Computed values

HSE06 run on orthorhombic AgSbS (Pnma) finished: length of lattice vector a = 12.54 Å, lattice parameter b = 4.238 Å, c-axis lattice parameter = 6.199 Å, D_calc = 5.274 g/cm3, mean distance to the closest neighbouring atom = 2.466 Å, minimum nearest-neighbour distance = 2.415 Å